{"formula": "P-doped 4H-SiC (P6₃mc, 3.0×10²¹ cm⁻³, 6.25% of C sites substituted)", "case": "ordered neutral h-site dopants, 4 Si neighbors, undoped-host lattice (r2SCAN), site sym. 3m, w/o SOC", "xc": "r2SCAN", "remark": "not checked against measurements; another form is close in energy, and other methods may prefer it; its carriers are neither clearly free nor bound; the conduction band edge is ill-defined", "shift on doping of the fourth-lowest level into which the conduction band edge splits [eV]": 0.163, "spectral weight of the fourth-lowest level into which the conduction band edge splits [%]": 17}
{"formula": "niobium", "sg": "#229", "case": "unsupported (110) film with a thickness of 3.05 nm, made, at 300 K, for charge transport in the [001] direction in a slab of 13 atomic planes", "xc": "PBEsol + non-self-consistent spin-orbit coupling on rescaled r2SCAN geometries", "remark": "not checked against measurements", "ballistic conductance per width [G₀/nm]": 68.1, "ballistic conductance per cross-sectional area [×10¹⁵ S/m²]": 1.75, "ratio to the bulk's ballistic conductance per area": 0.884, "ratio to the bulk's conductivity (at the same constant relaxation time)": 0.805}
{"formula": "the reaction HCO* → CO* + H* on Co(0001)", "xc": "RPBE//rev-vdW-DF2", "remark": "not checked against measurements", "reaction energy (each species adsorbed separately) [eV]": -1.19}
{"formula": "bare Si(100), with buckled dimers (p(2×2))", "case": "N atom (in C2H6N; bonded to 2 C, and to Si of the surface) of the adsorbed product of the step HfCp(NMe2)3 → Hf(C5H5)(NMe2)2* + NMe2*, coverage 0.85 per nm²", "xc": "HSE06 ΔSCF on r2SCAN+rVV10 geometries", "remark": "its lab check passed, but had no case like this; the product may have lower forms", "core-level N 1s binding energy (from the vacuum level of the adsorbate-free surface, calibrated to one measured line) [eV]": 403.12}
{"formula": "decomposition of surface-bound CHCHC to surface-bound CCHC and hydrogen adatom on Ru(0001)", "xc": "harmonic transition-state theory on r2SCAN+rVV10//rev-vdW-DF2", "remark": "the same calculation in rev-vdW-DF2 missed its lab check on barriers", "log10 of the forward rate constant in s⁻¹ (200 °C)": 7.5, "log10 of the forward rate constant in s⁻¹ (300 °C)": 8.5, "log10 of the forward rate constant in s⁻¹ (400 °C)": 9.2, "log10 of the backward rate constant in s⁻¹ (300 °C, per site at unit coverages)": 8.0}
{"formula": "Al2 Ge2 Sr1", "sg": "#164", "case": "crystal structure from r2SCAN", "xc": "r2SCAN + Boltzmann transport with a constant mean free path", "remark": "not checked against measurements; its Fermi surface is small, so slight doping could change this greatly; it has a gap, or nearly one, in some functional, so may be no metal", "transverse orbital magnetoresistance Δρ/ρ (averaged over three axes, with field times mean free path at 100 T nm) [%]": 5.3, "transverse orbital magnetoresistance Δρ/ρ (averaged over three axes, with field times mean free path at 1000 T nm) [%]": 220, "longitudinal orbital magnetoresistance Δρ/ρ (averaged over three axes, with field times mean free path at 100 T nm) [%]": 1.6, "longitudinal orbital magnetoresistance Δρ/ρ (averaged over three axes, with field times mean free path at 1000 T nm) [%]": 20}
{"formula": "bare RuAl(110) surface", "case": "surface Ru atom (bonded to 6 Al and 4 Ru, and to Cl of the adsorbate; 0.1 Å above the adsorbate-free surface's top heavy atom; one of 2 alike) beside intact adsorbed SiMe2Cl2, coverage 1.00 × 10¹⁴ cm⁻²", "xc": "r2SCAN+rVV10", "remark": "at best metastable, as a reacted form is lower", "shortest bond length Ru-Al [Å]": 2.58, "longest bond length Ru-Al [Å]": 2.62, "shortest bond length Ru-Ru [Å]": 2.97, "longest bond length Ru-Ru [Å]": 3.04, "bond length Ru-Cl (to the adsorbate) [Å]": 2.61}
{"formula": "V_O defect in the interface region of SiO2 on Si(111)", "case": "at a depth of 2.5 Å in amorphous SiO2 from interface 2, 2-fold coordinated by Si", "xc": "r2SCAN", "remark": "one site in one model; a metastable level in HSE06; a lower state of another sort isn't counted; the same calculation in HSE06 missed its lab check", "transition level above valence band of Si (+2/+1) [eV]": 0.37}
{"formula": "W(CH3)3 adsorbed on Si-terminated tetragonal WSi2(112)", "xc": "optB88-vdW//rev-vdW-DF2", "remark": "the same calculation in rev-vdW-DF2 missed its lab check; some starts fell apart, so it may be short-lived", "formation energy (against W(s), CH4(g) and H2(g)) [eV]": 2.50}
{"formula": "N on O's site in amorphous In-Ga-Zn oxide (In:Ga:Zn = 1:3:2)", "case": "at an O site originally bonded to Ga at 1.87 Å, Ga at 1.87 Å, Ga at 1.88 Å", "xc": "HSE06 (relaxed in HSE06)", "remark": "a learned potential made the glass; not checked against measurements, and a related check on crystals missed; one site in one model", "transition level below conduction band (+1/0) [eV]": 1.83, "transition level below conduction band (0/-1) [eV]": 1.08, "transition level above valence band (+1/-1) [eV]": 1.53, "transition level above valence band (+1/0) [eV]": 1.16, "transition level above valence band (0/-1) [eV]": 1.91}
{"formula": "gaseous ZnCl2(NMe3)", "case": "name: dichloro(trimethylamine)zinc", "xc": "ωB97M-V//ωB97X-D3(BJ)", "Cl 3p share of the orbital emptied by vertical ionization [%]": 44, "N 2p share of the orbital emptied by vertical ionization [%]": 33, "H 1s share of the orbital emptied by vertical ionization [%]": 9, "Zn 3d share of the orbital emptied by vertical ionization [%]": 6, "C 2p share of the orbital emptied by vertical ionization [%]": 4, "root-mean-square radius of the orbital emptied by vertical ionization [Å]": 2.4}
{"formula": "Al3 Cu2", "sg": "#164", "case": "off-center O_Cu", "xc": "PBEsol + defect scattering theory", "remark": "not checked against measurements; another form has nearly the same energy", "residual resistivity in the dilute limit (averaged over directions) [μΩ cm per at.%]": 22.7}
{"formula": "the reaction SiH2N(CH3)2* → N(CH3)2* + SiH2* on Ru/Si-terminated CsCl-type RuSi(110)", "xc": "rev-vdW-DF2", "remark": "this method missed its lab check; the saddle has no imaginary mode on a rigid slab", "activation barrier from the adsorbed reactant [eV]": 1.17}
{"formula": "free pair of neutral bromine and rhodium atoms", "case": "lowest electronic state found, relative to the separated-atom limit", "xc": "scalar-relativistic PBE0", "remark": "not checked against measurements", "interaction energy (0.9 Å apart) [eV]": 288.8, "interaction energy (1 Å apart) [eV]": 178.6, "interaction energy (1.1 Å apart) [eV]": 110.3, "interaction energy (1.2 Å apart) [eV]": 68.12, "interaction energy (1.3 Å apart) [eV]": 41.86, "interaction energy (1.4 Å apart) [eV]": 25.33}
{"formula": "amorphous InGaZnO_x (In/Ga/Zn molar ratio 5/1/3)", "case": "O atom (bonded to 3 In and 1 Zn at 2.08 to 2.15 Å), pristine, quenched model 4", "xc": "r2SCAN", "remark": "such values missed their lab check; a learned potential made the glass", "quadrupole coupling C_Q of ¹⁷O [MHz]": 1.69, "field-gradient asymmetry η": 0.83}
{"formula": "CNC(CH2)NC(a) → CH2CNC(a) + CN(a), CoSi(100), Co/Si termination", "xc": "optB88-vdW//rev-vdW-DF2", "remark": "not checked against measurements", "reaction energy (each species adsorbed separately) [eV]": -0.10}